First-principles data

HSE gives calcium platinum palladium germanide (CaPtPdGe2) (#119) an energy of formation of -0.8 eV/atom. BEEF-vdW predicts that barium manganese sulfide (Ba3Mn2S6) (#139) (alternating spin-up and spin-down (100) planes) has a density of states within about 0.4 eV of the Fermi level of 0.321 states/eV per atom and a largest spin moment on one atom of 3.540 μB.